formula; symmetry; case; functional; remark; result; measured
TiMoN2; P-3m1, #164; keeping the ZrMoN2 lattice; RPBE; doubtful; density of states within about 0.2 eV of the Fermi level 0.367 states/eV per atom; -
Mn2AuAl; Pmmm, #47; biaxially strained by +1.5% in the (001) plane, cell otherwise fixed; PBEsol; -; "density of states within about 0.2 eV of the Fermi level 0.801 states/eV per atom; mean Fermi velocity 3.059 10⁵ m/s; spin polarisation near the Fermi level -48.92 %; largest spin moment on one atom 3.045 μB; mean in-plane stress, positive in tension 3.654 GPa"; -
AgAuCuSn; P3m1, #156; biaxially strained by -3% in the (0001) plane, cell otherwise fixed; PBEsol; -; "density of states within about 0.2 eV of the Fermi level 0.385 states/eV per atom; mean Fermi velocity 9.446 10⁵ m/s; mean in-plane stress, positive in tension -7.094 GPa"; -
WMo3C4; Pmm2; +2.4% biaxial strain in the (001) plane; PBE; -; "density of states within about 0.2 eV of the Fermi level 0.205 states/eV per atom; energy relative to the unstrained cell 28.17 meV/atom; mean in-plane stress, positive in tension 17.38 GPa"; -
VPtSe2Te2; P3m1, #156; keeping the TaPtSe2Te2 lattice; LDA; -; "density of states within about 0.2 eV of the Fermi level 0.543 states/eV per atom; spin polarisation near the Fermi level 64.16 %; largest spin moment on one atom 1.264 μB"; -
Cu2AuAg; Pmm2, #25; ε_biax = -0.5% in the (001) plane; PBE; -; "density of states within about 0.2 eV of the Fermi level 0.291 states/eV per atom; energy relative to the unstrained cell 0.595 meV/atom; mean in-plane stress, positive in tension -0.937 GPa"; -
AgNiAsBr; R3m, #160; under 4.5 GPa; r²SCAN; -; "density of states within about 0.2 eV of the Fermi level 0.620 states/eV per atom; mean Fermi velocity 3.404 10⁵ m/s"; -
PbB2CGe; Ima2, #46; under 3 GPa; PBEsol; -; density of states within about 0.2 eV of the Fermi level 0.168 states/eV per atom; -
Zr2NCl; P-6m2, #187; ε_biax = -1.2% in the (0001) plane; RPBE; -; "density of states within about 0.2 eV of the Fermi level 0.340 states/eV per atom; mean Fermi velocity 4.139 10⁵ m/s"; -
ZrTl; P4/nmm, #129; -; PBEsol; -; "density of states within about 0.2 eV of the Fermi level 1.163 states/eV per atom; mean Fermi velocity 3.092 10⁵ m/s"; -
alpha-tungsten diphosphide; -; -0.8% [010] uniaxial strain; SCAN; -; density of states within about 0.2 eV of the Fermi level 0.224 states/eV per atom; -
Si2CGe; Pmm2, #25; shear strain of +2.25% between the [100] and [001] directions; PBEsol; -; "density of states within about 0.2 eV of the Fermi level 0.142 states/eV per atom; mean Fermi velocity 5.263 10⁵ m/s; energy relative to the unstrained cell 2.123 meV/atom; shear stress 1.920 GPa"; -
boron phosphide; Fm-3m, #225; -; LDA; -; "density of states within about 0.2 eV of the Fermi level 0.377 states/eV per atom; mean Fermi velocity 10.79 10⁵ m/s"; -
MnPtTe2; Pmma, #51; uniaxially strained by +2% along [100], zero transverse strain; PBE; -; "density of states within about 0.2 eV of the Fermi level 0.670 states/eV per atom; spin polarisation near the Fermi level -18.19 %; largest spin moment on one atom 3.157 μB"; -
RuIr; P4/mmm, #123; shear strain of +1.5% between the [001] and [110] directions; revPBE; -; "density of states within about 0.2 eV of the Fermi level 0.959 states/eV per atom; mean Fermi velocity 6.574 10⁵ m/s; energy relative to the unstrained cell 2.609 meV/atom; shear stress 3.919 GPa"; -
manganese gallium nitride; Pm-3m, #221; -; PBEsol; -; "density of states within about 0.2 eV of the Fermi level 0.668 states/eV per atom; spin polarisation near the Fermi level -29.65 %; largest spin moment on one atom 0.867 μB"; ordered moment 2.34 μB (cubic, for Mn, 4.2 K)
iron(II) selenide; -; 2D sheet, biaxial in-plane strain ε = +1.5%; PBEsol; doubtful; "density of states within about 0.2 eV of the Fermi level 0.667 states/eV per atom; energy relative to the unstrained cell 3.764 meV/atom; mean in-plane stress, positive in tension 1.222 N/m"; -
WMo2; C2/m, #12; ε_biax = -2% in the (001) plane; PBEsol; -; "density of states within about 0.2 eV of the Fermi level 0.539 states/eV per atom; energy relative to the unstrained cell 20.97 meV/atom; mean in-plane stress, positive in tension -10.95 GPa"; -
TiTaVSi6; P2, #3; -; PBEsol; -; density of states within about 0.2 eV of the Fermi level 0.297 states/eV per atom; -
AlAg; C2/m, #12; ε_biax = +0.5% in the (100) plane; PBE; -; "density of states within about 0.2 eV of the Fermi level 0.373 states/eV per atom; mean Fermi velocity 9.323 10⁵ m/s; energy relative to the unstrained cell 0.160 meV/atom; mean in-plane stress, positive in tension 0.288 GPa"; -
ScSbSeTe2; R3m, #160; biaxially strained by -3% in the (0001) plane, cell otherwise fixed; vdW-DF-cx; doubtful; density of states within about 0.2 eV of the Fermi level 0.049 states/eV per atom; -
HfWV2Si4; Pm; -; PBEsol; -; density of states within about 0.2 eV of the Fermi level 0.777 states/eV per atom; -
ScAuGa; P6_3mc, #186; ε_biax = +1.6% in the (0001) plane; LAK; -; density of states within about 0.2 eV of the Fermi level 0.596 states/eV per atom; -
SnGeSi3; R3m; -1% biaxial strain in the (0001) plane; PBE; -; "density of states within about 0.2 eV of the Fermi level 0.055 states/eV per atom; energy relative to the unstrained cell 2.452 meV/atom; mean in-plane stress, positive in tension -1.600 GPa"; -